Computed values

With ωB97M-V//ωB97X-D3(BJ), we obtain for gaseous NiCl(OH) (name: chloro(hydroxo)nickel) a ground-state spin multiplicity of 3.

With HSE06 ΔSCF on r²SCAN+rVV10 geometries, we obtain for a Zr atom (bonded to 3 N and 5 C, and to Si of the surface) of intact adsorbed ZrCp(NMe2)3 on clean Si(100)-p(2×2) with buckled dimers (coverage 0.85 × 10¹⁴ cm⁻²) (remark: not checked against measurements; partly dissociated, with a bond stretched by over 18%; less sure, as electrons probably drifted into a level that the hole pulls down; less sure for a transition metal in a compound) a core-level Zr 3d5/2 binding-energy shift (relative to Zr bonded to 3 N and 5 C in gaseous ZrCp(NMe2)3) of 0.86 eV.

With ωB97M-V//ωB97X-D3(BJ), we obtain for gaseous TiCp2Me2 (name: bis(cyclopentadienyl)dimethyltitanium) a Ti 3d share of the extra electron's orbital in the relaxed anion of 84 %, a C 2p share of the extra electron's orbital in the relaxed anion of 9 % and a root-mean-square radius of the extra electron's orbital in the relaxed anion of 1.4 Å.

With transition-state theory on rev-vdW-DF2//r²SCAN+rVV10, we obtain for pentanenitrile adsorbed on methylated amorphous SiO₂ with 2.8 Si-CH₃/nm² and 1.4 OH/nm² (model of SiOCH) (supercell area of 1.45 nm²) (remark: not checked against measurements; one patch of a glass that a learned potential made; the slab may have a lower form) a Arrhenius activation energy of molecular desorption (250 °C) of 0.75 eV, a log10 of the rate constant of molecular desorption in s⁻¹ (150 °C) of 8.7, a log10 of the rate constant of molecular desorption in s⁻¹ (250 °C) of 10.4, a log10 of the rate constant of molecular desorption in s⁻¹ (350 °C) of 11.5 and a log10 of the rate constant of molecular desorption in s⁻¹ (450 °C) of 12.3.

With DD-RSH-CAM, we obtain for a Feᵢ center in ZnInGaO₄ (#160) (remark: a lower state may be missing; the guest may have taken a host atom's site; less sure for a partly filled d or f shell; the host's gap may be too wide; this method missed its lab check) a transition level above valence band (+3/+2) of 3.41 eV and a transition level below conduction band (+3/+2) of 1.05 eV.

Calculations on an In atom (bonded to 6 O and 1 H; to 6 O without the defect; 1.98 Å from the defect) at interstitial H (charge -1; as H on metal; nearest metals Zn at 1.6 Å, In at 2.0 Å, In at 2.4 Å, Zn at 2.8 Å and Ga at 3.7 Å) in amorphous In-Ga-Zn-O (In:Ga:Zn = 2:1:1) with r2SCAN (remark: such values missed their lab check, which had only other elements; a learned potential made the glass; usually not the lowest form at this charge; includes a lasting rearrangement of the glass) yield a quadrupole coupling C_Q of ¹¹⁵In of 146 MHz and a field-gradient asymmetry η of 0.59.

With rev-vdW-DF2, we obtain for BF₃ adsorbed on the bare (110) facet of W (molecularly adsorbed at 0.88 per nm²) a shortest bond from adsorbate B to surface W of 2.46 Å.

With scalar-relativistic r²SCAN, we obtain for a pair of neutral H atoms in vacuum (lowest of the calculated electronic states) a highest occupied orbital energy (0.05 Å apart) of -16.38 eV, a highest occupied orbital energy (0.07 Å apart) of -16.24 eV, a highest occupied orbital energy (0.1 Å apart) of -16.00 eV, a highest occupied orbital energy (0.125 Å apart) of -15.77 eV, a highest occupied orbital energy (0.15 Å apart) of -15.53 eV and a highest occupied orbital energy (0.2 Å apart) of -15.02 eV.

Calculations on an ordered monolayer of the aminosilane C22H49NSi (O-H* + R-SiMe2(NMe2) → O-SiMe2R* + HNMe2, R = octadecyl) on β-Si3N4(0001) with 6.0 OH and 6.0 NH per nm² (2 molecules per nm², 1 per cell) with optB88-vdW on rev-vdW-DF2 geometries (remark: not checked against measurements) yield a reaction energy per molecule (from the uncoated surface and the gas, negative if favourable) of -2.85 eV.

With r²SCAN with spin–orbit coupling + Boltzmann transport with a constant mean free path, we obtain for Ca₅Hg₃ (#140) (at the r2SCAN equilibrium geometry) (remark: not checked against measurements) a transverse orbital magnetoresistance Δρ/ρ (averaged over three axes, with field times mean free path at 100 T nm) of 4.5 %, a transverse orbital magnetoresistance Δρ/ρ (averaged over three axes, with field times mean free path at 1000 T nm) of 85 %, a longitudinal orbital magnetoresistance Δρ/ρ (averaged over three axes, with field times mean free path at 100 T nm) of 1.5 % and a longitudinal orbital magnetoresistance Δρ/ρ (averaged over three axes, with field times mean free path at 1000 T nm) of 20 %.

With HISS, we obtain for V_O near the a-HfO₂/1L-MoS₂ interface (1.1 Å from interface 1 in a-HfO₂, coordinated by 2 Hf) (remark: one site in one model; shallow levels aren't counted; the defect moves or rebonds away from this site; a lower structure may be missing) a stable charge across the gap of monolayer MoS2 of 2 e.

With ωB97M(2)//PBE0-D3(BJ), we obtain for the gas-phase reaction AlF2Cl → AlF2 + Cl (remark: not checked against measurements) a bond dissociation enthalpy at 298 K of 477.9 kJ/mol.

With r2SCAN, we obtain for nitrogen substituting for oxygen in amorphous Ga₂O₃ (charge +1, as N bonded to an O, with O bonded to Ga at 1.88 Å, and N bonded to Ga at 1.88 Å, Ga at 1.96 Å, Ga at 1.97 Å) (remark: a learned potential made the glass) a O-N bond length of 1.494 Å, a highest harmonic wavenumber of the defect's atoms, with the host held of 855 cm-1, a Bader charge of that O of -0.88 e and a Bader charge of that N of -0.92 e.

Calculations on B impurity at the (112̄1) symmetric tilt boundary with [11̄00] tilt axis in hexagonal close-packed Ru (1 solute atom per 0.84 nm²) with r2SCAN (remark: this method missed its lab check) yield a segregation energy from an interstitial site in bulk Ru (negative if bound) (most stable site) of -0.35 eV.

With PBEsol ΔSCF on r²SCAN+rVV10 geometries, we obtain for an F atom (bonded to 2 Mg of the surface) of reacted F2 (split into 2 × F (on Mg)) on bare MgO(100) surface (coverage 0.71 × 10¹⁴ cm⁻²) (remark: its lab check passed, but had no case like this; other products may be lower) a core-level F 1s binding energy (from the vacuum level of the adsorbate-free surface, calibrated to one measured line) of 687.98 eV.

With r²SCAN+rVV10, we obtain for the reaction B-O + H2O → B-OH + H-O of one molecule with one B-O bond in amorphous Si₂₈B₆P₄O₇₅ (BPSG, 3 B : 2 P : 14 Si) (attack on B in one BO3 unit, breaking a representative 1.35 Å bond to the O that bridges 1 B and 1 Si at 142°) (remark: the glass is a bond-switching model) a zero-point correction to the energy of the molecule beside the bond before it reacts (relative to the free gas and the empty glass) of 0.09 eV, a zero-point correction to the transition-state energy (relative to the free gas and the empty glass) of 0.00 eV and a zero-point correction to the reaction energy (from the free gas and the empty glass) of 0.11 eV.

Calculations on the step in which adsorbed CH₂CH(CH)O and adsorbed O react to give adsorbed CH₂CH(C)O and adsorbed OH on Rh(211) with harmonic transition-state theory on rev-vdW-DF2 (remark: this method missed its lab check on barriers) yield a log10 of the forward rate constant in s⁻¹ (200 °C, per site at unit coverages) of 0.2, a log10 of the forward rate constant in s⁻¹ (300 °C, per site at unit coverages) of 2.4, a log10 of the forward rate constant in s⁻¹ (400 °C, per site at unit coverages) of 4.0 and a log10 of the backward rate constant in s⁻¹ (300 °C, per site at unit coverages) of -3.0.

Calculations on bis(2,4-dimethylpentadienyl)ruthenium adsorbed on amorphous Ta2O5 with 4.7 OH per nm² (1.27 nm² cell) with r²SCAN+rVV10 (remark: one patch of a glass that a learned potential made; the slab has a lower form) yield a shortest distance from the molecule's H to the surface's Ta of 2.53 Å and a net Bader charge of the adsorbed molecule of 0.10 e.

Calculations on an ordered monolayer of the phosphonic acid C11H25O4P (R-PO(OH)2 → RPO3H* + ½ H2, R = 11-hydroxyundecyl) on bare Mo(110) with r²SCAN+rVV10 on rev-vdW-DF2 geometries (remark: not checked against measurements; a small difference, which magnifies errors) yield a reaction energy per added molecule (on going from 3.58 to 4.09 per nm², negative if favourable) of -5.0 eV and a reaction energy per added molecule (on going from 4.09 to 4.77 per nm², negative if favourable) of -5.0 eV.

With HSE06 on r²SCAN+rVV10 geometries, we obtain for 6.25 cat.% Al + 3.12 cat.% Ce co-doped tetragonal Hf₀.₅Zr₀.₅O₂ (P42/nmc) with compensating O vacancies on 1.56% of O sites (fully relaxed, single Zr₁₅Hf₁₄Al₂CeO₆₃ SQS) (remark: the same calculation in r2SCAN+rVV10 missed its lab check; the tetragonal cell is distorted, and is tetragonal only on average) an energy relative to the polar Pca21 phase of -24.1 meV per formula unit.

Calculations on Ir(CH₂CHCH)(CO)₃ on Ir(211) with rev-vdW-DF2 (remark: some starts fell apart, so it may be short-lived) yield a net Bader charge on the adsorbate of -0.31 e, a work function change on adsorption (one adsorbate per 1.82 nm²) of -0.13 eV and a highest harmonic wavenumber of the adsorbate of 3126 cm-1.

With ωB97M-V/SMD//B3LYP-D4, we obtain for Si-Ge bond breaking by OH⁻(aq) in SiGe modeled as a Si(GeH₃)₂F-GeH₃ cluster (plus 3 explicit H2O, etchant conc. 1 M, proceeding associatively) (remark: this method missed its lab check; the change with temperature is unreliable; ωB97M-V's barriers for Ge and SiGe are far above those from measured etch rates) a Gibbs energy barrier at 80 °C (largest rise from the reactants or any minimum reached first) of 43.8 kJ/mol and a log10 of the Eyring rate per bond in s⁻¹ (80 °C, 1 mol/L of etchant) of 6.4.

Calculations on AlH3(N(CH3)3) adsorbed on Al-terminated θ-CuAl2(001) precovered with 21.9 Cu per nm² (A = 1.46 nm²) with optB88-vdW//rev-vdW-DF2 (remark: the same calculation in rev-vdW-DF2 missed its lab check on clean surfaces; the surface itself rearranges; the layer rearranges into a lower form than its reference; an adsorbed state may be short-lived; it may split as it lands; the layer has a lower arrangement that the search missed; the layer is metastable) yield an adsorption energy (negative if bound) of -2.43 eV and a change in adsorption energy from the clean surface (positive if weaker) of -0.71 eV.

With RPBE//r²SCAN+rVV10, we obtain for the reaction Co(acac)* + Hacac(g) → Co(acac)2* + H* (on O) at a top Co atom (originally bonded to 5 O) on bare CoO(100) surface (cell area 1.42 nm²) (remark: not checked against measurements) a reaction energy of the ligand's uptake of 0.22 eV.

With rev-vdW-DF2, we obtain for AlMe2Cl adsorbed on bare Cu(100) (coverage 0.99 per nm², intact) (remark: the same calculation in r2SCAN+rVV10 missed its lab check; counts from the monomer, though the vapour can be largely dimers) an adsorption energy (negative if bound) of -1.15 eV.

With r2SCAN, we obtain for the Σ59 (553)[1-10] symmetric tilt grain boundary in CsCl-type RuAl a shortest Al-Al distance of 2.51 Å, a shortest Al-Ru distance of 2.33 Å and a shortest Ru-Ru distance of 2.49 Å.

With r2SCAN, we obtain for the APB on (111) in Al₃Sc (#221) (displacement vector 1/2[11̄0]) (remark: this method missed its lab check) a fault energy of 603 mJ/m².

Calculations on RuCp2 adsorbed on hydroxylated α-Al2O3(0001), with 15.3 bridging OH per nm² (molecularly adsorbed at 0.73 per nm²) with HSE06-D3//r²SCAN+rVV10 (remark: not checked against measurements) yield an adsorption energy (negative if bound) of -0.92 eV.

With transition-state theory on r²SCAN+rVV10, we obtain for the reaction O-H* + MoO2Br2 → O-MoO2Br* + HBr on Cu2O(100) with 5.6 bridging OH per nm² (a model of copper's native oxide) (1.43 nm² cell, gas at 10 Pa) (remark: this method missed its lab check on sticking probabilities; the path was followed in a higher electronic state) a log10 of the reverse rate constant in s⁻¹ (250 °C) of 7.9 and a log10 of the reaction probability per collision (250 °C) of 0.0.

Calculations on a Si_N center in hexagonal BN with r²SCAN+rVV10 yield a unpaired electrons (charge +3) of 0.0, a unpaired electrons (charge +1) of 0.0, a unpaired electrons (charge 0) of 1 and a unpaired electrons (charge -1) of 0.0.

With rev-vdW-DF2, we obtain for the CH₃-covered N-terminated ε-TaN(101̄1) surface (A = 1.12 nm²) (remark: not checked against measurements; at best metastable in rev-vdW-DF2; a forced packing, past saturation) a mean adsorption energy per adsorbate (negative if bound) (14.3 per nm²) of -0.92 eV.

With r2SCAN, we obtain for the Σ3 (112)[11̄0] symmetric tilt CSL boundary in CsCl-type NiAl with Al substituted by Si (on the Al site under the strongest compression, 1 solute/0.80 nm²) (remark: not checked against measurements) a segregation energy from a substitutional site in bulk NiAl (negative if bound) of -0.03 eV.